{"compound": "Hf₄N₃", "space_group": "R3m", "method": "r2SCAN", "magnetization [T]": 0.086, "P(EF) [%]": -69}
{"compound": "Fe₃W", "space_group": "Immm", "method": "r2SCAN", "magnetization [T]": 1.44, "P(EF) [%]": 12}
{"compound": "Rh₅NiMg₂B₂", "space_group": "P4/mbm", "method": "r2SCAN", "magnetization [T]": 0.14, "P(EF) [%]": -9}
{"compound": "RbNa2MnBr6", "space_group": "P1", "method": "r2SCAN+U+rVV10", "magnetization [T]": 0.15}
{"compound": "NbFeTe₂", "space_group": "P2₁/c", "method": "r2SCAN+rVV10", "magnetization [T]": 0.24, "P(EF) [%]": 32}
{"compound": "NpAgBr₄", "space_group": "P2/m", "method": "r2SCAN+rVV10", "magnetization [T]": 0.25}
{"compound": "CrO₅As", "space_group": "P2₁/c", "method": "r2SCAN+U+rVV10", "magnetization [T]": 0.15}
{"compound": "TiPdAu6", "space_group": "C2/m", "method": "r2SCAN", "magnetization [T]": 0.040, "P(EF) [%]": 7}